Simulation summary

- two-atom system of uncharged H and P in free space, collision: head-on, energy: CM frame, electronic state: lowest found: scalar-relativistic MP2 (remark: not checked against measurements) distance of closest approach (at 1 eV) 0.999 Å, distance of closest approach (at 3 eV) 0.936 Å, distance of closest approach (at 10 eV) 0.804 Å, distance of closest approach (at 30 eV) 0.629 Å, distance of closest approach (at 100 eV) 0.4017 Å, distance of closest approach (at 300 eV) 0.2281 Å
- two-atom system of uncharged Sr and Ta in free space, collision: head-on, energy: CM frame, electronic state: lowest found: scalar-relativistic LDA (remark: not checked against measurements) distance of closest approach (at 300 eV) 0.934 Å, distance of closest approach (at 1000 eV) 0.691 Å, distance of closest approach (at 3000 eV) 0.511 Å
- two-atom system of uncharged K and Sr in free space, collision: head-on, energy: CM frame, electronic state: lowest found: scalar-relativistic LDA (remark: not checked against measurements) distance of closest approach (at 1000 eV) 0.548 Å, distance of closest approach (at 3000 eV) 0.376 Å
- two-atom system of uncharged Si and Ge in free space, collision: head-on, energy: CM frame, electronic state: lowest found: scalar-relativistic PBE0 (remark: not checked against measurements) distance of closest approach (at 1 eV) 1.684 Å, distance of closest approach (at 3 eV) 1.597 Å, distance of closest approach (at 10 eV) 1.421 Å, distance of closest approach (at 30 eV) 1.190 Å, distance of closest approach (at 100 eV) 0.910 Å, distance of closest approach (at 300 eV) 0.694 Å
- two-atom system of uncharged F and Re in free space, collision: head-on, energy: CM frame, electronic state: lowest found: scalar-relativistic CCSD(T) (remark: not checked against measurements; lacks spin-orbit coupling, which matters here) distance of closest approach (at 1 eV) 1.454 Å, distance of closest approach (at 3 eV) 1.405 Å, distance of closest approach (at 10 eV) 1.276 Å, distance of closest approach (at 30 eV) 1.109 Å, distance of closest approach (at 100 eV) 0.891 Å
- isolated neutral Mg–Mg atom pair, collision: head-on, energy: CM frame, electronic state: lowest found: scalar-relativistic MP2 (remark: not checked against measurements) distance of closest approach (at 1000 eV) 0.346 Å, distance of closest approach (at 3000 eV) 0.2116 Å
- two-atom system of uncharged Co and Rb in free space, collision: head-on, energy: CM frame, electronic state: lowest found: scalar-relativistic Hartree-Fock (remark: not checked against measurements) distance of closest approach (at 3 eV) 2.322 Å, distance of closest approach (at 10 eV) 1.681 Å, distance of closest approach (at 30 eV) 1.333 Å, distance of closest approach (at 100 eV) 1.026 Å, distance of closest approach (at 300 eV) 0.804 Å, distance of closest approach (at 1000 eV) 0.583 Å
- two-atom system of uncharged Cd and Ta in free space, collision: head-on, energy: CM frame, electronic state: lowest found: scalar-relativistic LDA (remark: not checked against measurements; lacks spin-orbit coupling, which matters here) distance of closest approach (at 1 eV) 2.181 Å, distance of closest approach (at 3 eV) 2.011 Å, distance of closest approach (at 10 eV) 1.756 Å, distance of closest approach (at 30 eV) 1.494 Å, distance of closest approach (at 100 eV) 1.209 Å
- two-atom system of uncharged C and Tl in free space, collision: head-on, energy: CM frame, electronic state: lowest found: scalar-relativistic r2SCAN (remark: not checked against measurements; lacks spin-orbit coupling, which matters here) distance of closest approach (at 1 eV) 1.631 Å, distance of closest approach (at 3 eV) 1.535 Å, distance of closest approach (at 10 eV) 1.354 Å, distance of closest approach (at 30 eV) 1.141 Å, distance of closest approach (at 100 eV) 0.887 Å
- two-atom system of uncharged Mg and Sc in free space, collision: head-on, energy: CM frame, electronic state: lowest found: scalar-relativistic Hartree-Fock (remark: not checked against measurements) distance of closest approach (at 1000 eV) 0.4198 Å, distance of closest approach (at 3000 eV) 0.2598 Å
- two-atom system of uncharged Fe and Sn in free space, collision: head-on, energy: CM frame, electronic state: lowest found: scalar-relativistic ωB97M-V (remark: not checked against measurements) distance of closest approach (at 1000 eV) 0.614 Å, distance of closest approach (at 3000 eV) 0.4393 Å
- an isolated pair of neutral Fe and La atoms, lowest electronic state found, head-on collision, by centre-of-mass energy: scalar-relativistic CCSD(T) (remark: not checked against measurements; less sure, as one determinant describes the pair poorly) distance of closest approach (at 1 eV) 1.717 Å, distance of closest approach (at 3 eV) 1.612 Å, distance of closest approach (at 10 eV) 1.467 Å
- two-atom system of uncharged N and O in free space, collision: head-on, energy: CM frame, electronic state: lowest found: scalar-relativistic PBE0 (remark: not checked against measurements) distance of closest approach (at 1 eV) 0.876 Å, distance of closest approach (at 3 eV) 0.854 Å, distance of closest approach (at 10 eV) 0.795 Å, distance of closest approach (at 30 eV) 0.696 Å, distance of closest approach (at 100 eV) 0.551 Å, distance of closest approach (at 300 eV) 0.4015 Å
- an isolated pair of neutral Li and Co atoms, lowest electronic state found, head-on collision, by centre-of-mass energy: scalar-relativistic r2SCAN (remark: not checked against measurements; r2SCAN's free Co atom has a configuration that isn't the lowest in CCSD(T)) distance of closest approach (at 1 eV) 1.475 Å, distance of closest approach (at 3 eV) 1.294 Å, distance of closest approach (at 10 eV) 1.041 Å, distance of closest approach (at 30 eV) 0.827 Å, distance of closest approach (at 100 eV) 0.605 Å
- two-atom system of uncharged Ne and Xe in free space, collision: head-on, energy: CM frame, electronic state: lowest found: scalar-relativistic r2SCAN (remark: this method missed its lab check on noble gases' repulsion below 80 eV) distance of closest approach (at 1 eV) 2.353 Å, distance of closest approach (at 3 eV) 2.034 Å, distance of closest approach (at 10 eV) 1.652 Å, distance of closest approach (at 30 eV) 1.296 Å, distance of closest approach (at 100 eV) 0.990 Å, distance of closest approach (at 300 eV) 0.753 Å
- two-atom system of uncharged Rb and Hg in free space, collision: head-on, energy: CM frame, electronic state: lowest found: scalar-relativistic MP2 (remark: not checked against measurements) distance of closest approach (at 1 eV) 2.659 Å, distance of closest approach (at 3 eV) 2.301 Å, distance of closest approach (at 10 eV) 1.887 Å, distance of closest approach (at 30 eV) 1.547 Å, distance of closest approach (at 100 eV) 1.225 Å, distance of closest approach (at 300 eV) 0.969 Å